When the ligand transfer F* + HI → I* + HF, which hands I to a top Hf atom (originally bonded to 5 F and 1 O) on amorphous HfO2 with 6.7 F/nm² (cell area 1.19 nm²) is calculated with r2SCAN+rVV10 (remark: this method missed its lab check on barriers; a more strongly bound state lies off this path; one patch of a glass that a learned potential made; the barrier may be largely the molecule's release from another site; the products lie above the transition state; the saddle covers only part of the step; the surface is metastable, as it has a lower form), the overall barrier height with desorption, max(E_j − E_i) for state j after state i is 0.89 eV.

We ran BEEF-vdW on rescaled rev-vdW-DF2 geometries on inward diffusion of P at the TiN(100) surface (areal density 1.4 P nm⁻², inward hop from the lowest-energy on-surface site to the lowest-energy site between 2.15 and 4.3 Å deep) (remark: not checked against measurements; the saddle leads to a state with a displaced host atom) and found that its overall classical barrier height (ZPE excluded) is 8.88 eV.

When the ligand transfer F* + Hacac → acac* + HF, which hands acac to a top Li atom (originally bonded to 5 F) on LiF(100) (cell area 1.18 nm²) is calculated with rev-vdW-DF2//r2SCAN+rVV10 (remark: r2SCAN+rVV10 missed its lab check on barriers; a higher saddle may lie on the way; a lower path may exist; includes a rearrangement after desorption; the barrier may be largely the molecule's release from another site; the saddle may be that of another motion), the overall barrier height with desorption, max(E_j − E_i) for state j after state i is 2.03 eV.

When the outward O diffusion step at the CoSi2(110) surface terminated by Co and Si (1.2 O atoms/nm², from the most stable subsurface site within 2.15 Å of the surface to the most stable surface site) is calculated with rev-vdW-DF2 (remark: not checked against measurements; a lower route may have been missed), the overall classical barrier height (ZPE excluded) is 0.69 eV, the shift in activation energy due to zero-point vibrations is -0.02 eV and the rate prefactor ν at 300 °C is 5.2e+12 s⁻¹.

We ran HSE06-D3(BJ)//r2SCAN+rVV10 on the reaction O-Al(iBu)2* → O-AlH(iBu)* + Me2C=CH2 (β-hydride elimination; following O-H* + Al(iBu)3 → O-Al(iBu)2* + isobutane; the grafted Al is bonded to one O and one OH of the surface) on OH-terminated α-cristobalite SiO2(101) with 4.9 OH nm⁻² as single silanols (simulation cell of area 1.63 nm²) (remark: not checked against measurements; a higher saddle may lie on the way; the path ends above the lowest product, and the step's own rise may be far lower) and found that its overall kinetic barrier (largest E_later − E_earlier over all pairs of states, counting desorption) is 2.05 eV.

We ran rev-vdW-DF2 on fluorine in-diffusion at Cu(100) (the most weakly bound atom of an adsorbed layer of 10.2 F atoms/nm² (6 per cell), with the others left on the surface, from its most stable site on the surface to that 2.15 to 4.3 Å deep) (remark: not checked against measurements; a lower route may have been missed; the saddle leads to a state with another adatom moved) and found that its overall classical barrier height (ZPE excluded) is 2.57 eV.

We ran rev-vdW-DF2 on hydrogen in-diffusion at Mo(100) (H coverage 10.1 nm⁻² (8 per cell), least strongly bound atom, lowest-energy adsorption site → lowest-energy subsurface site (depth ≤ 2.15 Å), others stay on the surface) (remark: not checked against measurements; the saddle leads to a state with another adatom moved) and found that its overall classical barrier height (ZPE excluded) is 0.99 eV, its shift in activation energy due to zero-point vibrations is 0.03 eV and its rate prefactor ν at 300 °C is 7.8e+12 s⁻¹.

When inward diffusion of F on Mo/Si-terminated MoSi2 (110) (tetragonal) (the most weakly bound atom of an adsorbed layer of 5.6 F atoms/nm² (3 per cell), with the others left on the surface, from its most stable site on the surface to that 2.15 to 4.3 Å deep) is calculated with rev-vdW-DF2 (remark: not checked against measurements; a lower route may have been missed; the saddle leads to a state with a displaced host atom), the overall classical barrier height (ZPE excluded) is 4.98 eV.